Calculated properties

- AlB2-type zirconium diboride, (11$\bar{2}$0) surface, film thickness 6.3 Å: PET-MAD-S 1.6 (machine-learned potential) surface energy 3.35 J/m²